intermetallic NbCu3 (No. 139) by OFR2 -> formation energy 0.1 eV/atom
Cu3Sc3SiSe8 (P-4) by WC (remark: doubtful: it includes the strain energy of another functional's geometry) -> formation energy -0.8 eV/atom
Cs3TeO4H (No. 215) by MACE-MPA-0 (machine-learned potential) -> formation energy -1.3 eV/atom
In4SbAsBi2 (I-4) by hybrid DFT (HSE06) -> formation energy -0.2 eV/atom
BaCaSe2O6 (No. 148) by SevenNet-0+D3(BJ) (machine-learned potential) -> formation energy -2.0 eV/atom
scandium indium oxide Sc6In2O (No. 225) by DFT (r2SCAN) -> formation energy -1.0 eV/atom
CdZn4Se2Te3 (No. 160) by DFT-PBEsol -> formation energy -0.5 eV/atom
Au2InGaSe4 (I-42m) by DFT (LDA) -> formation energy -0.2 eV/atom
KAlSe2 (C2) by WC -> formation energy -1.2 eV/atom
MoNAs (No. 12) by PET-MAD-S 1.6 (machine-learned potential) -> formation energy -0.1 eV/atom
TiTaIn2 (P4/mmm) by hybrid DFT (HSE06) -> formation energy -0.1 eV/atom
intermetallic ScZrCu4Ga2 (No. 187) by MACE-MPA-0 (machine-learned potential) -> formation energy -0.4 eV/atom
BaY3Pd (Pm-3m) by hybrid DFT (HSE06) (remark: doubtful: it includes the strain energy of another functional's geometry) -> formation energy -0.3 eV/atom
AgAl3As2Te2 (No. 115) by DFT-PBEsol -> formation energy -0.3 eV/atom
Be3Cd3S5Se (No. 156) by DFT-PBEsol -> formation energy -0.7 eV/atom
Rb2SeI6 (No. 225) by DFT-PBEsol -> formation energy -0.9 eV/atom